At the r2SCAN+rVV10 level, a gain peak (mostly the O-H stretch of hydrogen-bonded OH bonded to Si; the higher in wavenumber of 2 such) in the infrared difference spectrum (after less before, reacting groups only, field normal to the surface, 20 cm-1 line width) of the step O-SiMe3* + SiH2(NEt2)2 → O-SiH2(NEt2)* + SiMe3(NEt2) (earlier: SiMe3(NMe2) binds at O-H and loses NMe2 as HNMe2) on α-cristobalite SiO2(101) with 4.9 single silanols per nm² (1.6 nm² cell) (remark: such values missed their lab check in r2SCAN+rVV10; the product may have lower forms) shows a band position (harmonic approximation) of 3560 cm⁻¹. According to PBEsol on rescaled r2SCAN geometries, the bound B–vacancy pair, with the vacancy on the Si site, in CoSi2 (cobalt disilicide) [Fm-3m] (remark: not checked against measurements; the lowest interstitial has a host atom off its site, which may take a high barrier to reach; in the undisturbed crystal it would dissolve less, bind to vacancies much more strongly and perhaps move faster) has a log₁₀(N_vac/N_host) for a trapped B fraction of 0.5 at T = 100 °C of -18.4, a log₁₀(N_vac/N_host) for a trapped B fraction of 0.5 at T = 400 °C of -10.3 and a log₁₀(N_vac/N_host) for a trapped B fraction of 0.5 at T = 800 °C of -6.5. According to hybrid DFT (HSE06), the (Fe_Ga–Sc_Ga) defect complex in wurtzite gallium mononitride (charge 0, spin 5/2, about C1 symmetry, nucleus: Ga with 4 N at 1.94 to 1.95 Å, 3.21 Å from the atom with the most spin) (remark: the isotropic part lacks core polarization) has a ⁶⁹Ga isotropic hyperfine coupling of 6.73 MHz and a dipolar hyperfine coupling T(⁶⁹Ga) (A∥ = A_iso + 2T) of 1.01 MHz. At the LAK on r2SCAN geometries level, an O atom (bonded to 3 In and 1 Ga at 2.07 to 2.19 Å) in a-InGaZnO (In:Ga:Zn = 1:2:1) (defect-free, melt-quenched sample 7) (remark: such values missed their lab check; a learned potential made the glass) shows a ¹⁷O NMR quadrupolar coupling parameter C_Q of 2.18 MHz. According to DFT (PBEsol), the band of the antisymmetric C-H stretch of CH3 bonded to Ru (2 modes per cell) at the reacting site after the step InMe3 → InMe2* + Me* on Ru(0001) with 0.25 ML of O in hcp hollows, (2×2) (1.0 nm² per periodic cell) (remark: not checked against measurements; another conformer than in r2SCAN+rVV10; the product may have lower forms) has an IR band intensity per simulation cell (electric field along the surface normal) of 0.1 km/mol. At the PBEsol ΔSCF on r2SCAN+rVV10 geometries level, a C atom (in C4H9O; bonded to 3 H and C; one of 3 alike) of the adsorbed product of the step OH* + tBuOH → OtBu* + H2O on hydroxylated wurtzite ZnO(0001), with 5.6 bridging OH per nm² (coverage 0.92 per nm²) (remark: not checked against measurements; the slab has an unscreened polarization field; the product may have lower forms) shows a core-level C 1s binding-energy shift (relative to C bonded to 3 H and C in gaseous tBuOH) of -2.13 eV. At the ωB97M-V/SMD//B3LYP-D4 level, the aqueous cleavage of the Si-N bond of Si(OH)3-NH2 (a cluster model of silicon nitride) by OH⁻ (2 further explicit waters, etchant at 1 mol/L, associative path) (remark: this method missed its lab check; ωB97M-V's Si-N barriers are far below those from measured etch rates) shows a Gibbs free energy barrier at 25 °C (largest rise from the reactants or any preceding minimum) of 44.3 kJ/mol, a per-bond log10 TST rate (rate in s⁻¹) for 1 M etchant at T = 25 °C of 5.0 and a log k_2 (Eyring, per bond, k_2 in M⁻¹ s⁻¹, 25 °C, infinite dilution) of 6.0. According to r2SCAN+rVV10//rev-vdW-DF2, Al(C2H5)2Cl adsorbed on Al/Cu-terminated θ-CuAl2(101) (remark: the same calculation in rev-vdW-DF2 missed its lab check on binding energies) has a Gibbs free energy change on adsorption (harmonic) at 200 °C and 10 Pa of -0.37 eV, a Gibbs free energy change on adsorption (harmonic) at 300 °C and 10 Pa of -0.11 eV and a Gibbs free energy change on adsorption (harmonic) at 400 °C and 10 Pa of 0.16 eV. According to collision-limit rate theory on PBE0-D3(BJ)//ωB97X-D3(BJ), the gas-phase ligand exchange Sn(C2H5)Cl + Zn(C2H5)2 → Sn(C2H5)2 + Zn(C2H5)Cl (remark: not checked against measurements; no saddle was found, and the real rate may be far lower) has a log10 of an upper limit on the rate constant (cm³ molecule⁻¹ s⁻¹) at 100 °C in the high-pressure limit of -10.3, a log10 of an upper limit on the rate constant (cm³ molecule⁻¹ s⁻¹) at 200 °C in the high-pressure limit of -10.3, a log10 of an upper limit on the rate constant (cm³ molecule⁻¹ s⁻¹) at 300 °C in the high-pressure limit of -10.3 and a log10 of an upper limit on the rate constant (cm³ molecule⁻¹ s⁻¹) at 400 °C in the high-pressure limit of -10.3. At the DFT (PBEsol) level, diffusion of the interstitial O along the coincidence interface of Al-terminated θ-CuAl2(001) with O-terminated α-quartz SiO2(0001) (matched at 3:5 surface cells, rotated by 15°, SiO2 strained by 3.5% and -0.4%) (remark: the same calculation in r2SCAN missed its lab check; an idealized interface) shows a segregation energy relative to the same defect in bulk CuAl2 (negative = favourable) of -1.01 eV. At the DFT (r2SCAN) level, an O atom (bonded to 1 In, 1 Ga and 1 Zn; 3.76 Å from the defect) at interstitial H (charge -1; as H on metal; nearest metals Zn at 1.6 Å, Ga at 1.7 Å, Zn at 3.0 Å, Ga at 3.2 Å and In at 3.3 Å) in amorphous InGaZnO4 (cooled at 3 K/ps) (remark: such values missed their lab check; a learned potential made the glass; usually not the lowest form at this charge) shows a ¹⁷O NMR quadrupolar coupling parameter C_Q of 6.38 MHz and a quadrupolar asymmetry of 0.36. At the r2SCAN on r2SCAN+rVV10 geometries level, a C atom (in C2H2; bonded to H and C, and to Cl of the surface) of reacted C2H2 (turned into C2H2Cl (with Cl from the slab, on Si)) on Si(100)-(2×1):Cl with Cl–Si–Si–Cl dimers (surface concentration Γ = 0.85 nm⁻²) (remark: other products may be lower) shows an atoms-in-molecules (AIM) charge on C in the ground state of 0.08 e. At the r2SCAN on r2SCAN+rVV10 geometries level, a free-standing (100) film of 5 cation layers cut from antipolar orthorhombic (Pbca) Hf0.5Zr0.5O2 (indexed on a 10.0 × 5.2 × 5.1 Å cell, Hf and Zr in alternate planes, bare) (remark: not checked against measurements; it may have no barrier to the lower form; only metastable) shows a surface energy per unit area (mean of both faces) of 2.06 J/m², a ΔE_tot w.r.t. the bulk P21/c phase of 723.3 meV per cation and an absolute value of the vacuum-level discontinuity across the film of 0.30 eV. At the harmonic transition-state theory on optB88-vdW//rev-vdW-DF2 level, the reaction H2* → 2 H* on Al/Co-terminated CoAl(110) precovered with 14.3 Al per nm² (slab cell with a surface area of 0.91 nm²) (remark: the same calculation in rev-vdW-DF2 missed its lab check on clean surfaces' barriers; an adsorbed state may be short-lived) shows a log10 of the forward rate coefficient in s⁻¹ at 200 °C of 3.4, a log10 of the forward rate coefficient in s⁻¹ at 300 °C of 4.5 and a log10 of the forward rate coefficient in s⁻¹ at 400 °C of 5.3. At the LAK ΔSCF on r2SCAN geometries level, an In atom (with a share of the trapped electrons; neighbours O at 2.07, 2.17, 2.48 and 2.62 Å; nearest metal In at 2.73 Å; 2.67 Å from the defect) at interstitial H (charge -1; as a hydroxyl; nearest metals Ga at 2.4 Å, Ga at 2.6 Å, Ga at 2.6 Å, In at 2.7 Å and In at 3.4 Å) in amorphous In-Ga oxide (In:Ga = 1:1) (remark: not checked against measurements; a learned potential made the glass; metals trap two of the electrons, and in HSE06 such forms are almost never as stable as charge +1; without the cell's charged background, about 0.2 eV higher per unit of positive charge) shows a XPS chemical shift ΔE_b of the In 3d level relative to its mean in the defect-free film of -0.26 eV. At the rev-vdW-DF2//r2SCAN+rVV10 level, the etch step (*N)2Si(OH)2 + HF(g) → (*N)SiF(OH)2 + *NH (HF breaking the Si-N back bond; once the site has reacted with 1 H2O; the site also has a dative bond to *NH2) on β-Si3N4(0001) with NH2 and NH coverages of 6.0 and 6.0 nm⁻² (A_cell = 1.50 nm²) (remark: not checked against measurements) shows an initial-state adsorption energy E_ad (negative for binding) of -0.81 eV. At the DFT (LDA) level, scandium-doped, cation-deficient ZnO, hexagonal BN-like polymorph with planarity enforced, 8.33% dopant and 4.17% compensating vacancies on cation sites (no applied stress, one SQS realization with cell contents Zn42Sc4O48) shows an a of 3.385 angstrom and a c-axis lattice parameter of 4.428 angstrom. At the RPBE//rev-vdW-DF2 level, the reaction Mo(acac)3* → Mo(acac)2* + acac* on Mo(110) precovered with 24.0 B per nm² (1.75 nm² cell, acac: acetylacetonate) (remark: the search may have missed a lower arrangement of the layer; DFT didn't follow the whole path; it binds differently on the clean surface) shows a ΔE_TS relative to the clean surface (gas-phase reference for both) of 1.34 eV. According to r2SCAN+rVV10//rev-vdW-DF2, adsorbed Si2Cl6 → adsorbed SiCl2SiCl3 + adsorbed Cl on Co/Si-terminated CoSi(100) bearing 2.6 Me-amd ligands per nm² (1.56 nm² cell, Me-amd: N,N'-dimethylacetamidinate) (remark: the same calculation in rev-vdW-DF2 missed its lab check on clean surfaces' barriers; the saddle has no imaginary mode on a rigid slab; the slab's lower magnetic state isn't used; the clean surface's cell may differ in width) has a ΔE_TS relative to the clean surface (gas-phase reference for both) of 0.34 eV. According to RPBE, an individual Mg adatom at the Rh(111) B-step with triangular microfacets (remark: the same calculation in r2SCAN+rVV10 missed its lab check on barriers) has a migration barrier on the upper terrace, by hopping of 0.078 eV, a migration barrier along the step bottom, by hopping of 0.246 eV, an interlayer hopping barrier E_a, upper step edge → lower terrace of 0.540 eV, an excess energy of the hop-down transition state over the terrace-hop transition state of 0.511 eV, an interlayer diffusion barrier by the exchange (push-out) mechanism, from the upper step edge of 0.648 eV and a step-edge (Ehrlich–Schwoebel) barrier for interlayer exchange, descent saddle minus terrace saddle of 0.618 eV. At the HSE06 + one-dimensional multiphonon theory level, Vac_N in BN (boron nitride) [F-43m] (net magnetization 1 μB (q = 0), 0 μB (q = -1)) (remark: other routes probably dominate; such values missed their lab check badly, and real capture can be far faster) shows a σ_p (direct multiphonon, 150 K, q = -1) of 5e-23 cm², a σ_p (direct multiphonon, 450 K, q = -1) of 1.4e-22 cm², a direct multiphonon hole capture coefficient at 300 K for the defect in charge state -1 of 6.3e-16 cm³/s and an E_a(σ_p) near 300 K, q = -1 before capture of 0.03 eV. At the rev-vdW-DF2//r2SCAN+rVV10 level, the etch step (*Si)GeCl3 → *SiCl + GeCl2(g) (GeCl2 leaving; once the site has reacted with 2 Cl2) on (2×1)-reconstructed Si0.5Ge0.5(100) surface with each dimer atom terminated by one chlorine atom (at the Ge that starts bonded to Cl at 2.18, Cl at 2.18, Cl at 2.20, Cl at 2.77 and Si at 2.53 Å, whose 2.18 Å bond breaks, whose 2.53 Å bond breaks, 1.22 nm² cell) (remark: not checked against measurements; includes the strain of a crowded layer; may include the relief of strain in an etched pit; one random arrangement of the alloy; other bonds change too) shows a reaction energy, products adsorbed (before desorption) of -0.80 eV. At the DD-r2SCAN level, a Bi dopant on an Al site in sapphire (Al$_{2}$O$_{3}$) (net spin 0 μB at charge 0 and 1 μB at charge -1) shows a ΔQ (0/-1) of 3.93 amu^½ Å and a maximum atomic displacement between charge states 0 and -1 of 0.25 angstrom. According to r2SCAN+rVV10, a surface In atom (bonded to 3 As, and to Br of the adsorbate; 0.3 Å below the adsorbate-free surface's top heavy atom) beside reacted HBr (split into Br (on In) and H (on As)) on bare In0.5Ga0.5As(110) (coverage 0.69 per nm²) (remark: the alloy is an ordered stand-in; other products may be lower) has a length of the shortest indium–arsenic bond of 2.63 angstrom, a longest In–As bond length of 2.66 angstrom and a length of the In-Br bond to the adsorbed species of 2.56 angstrom.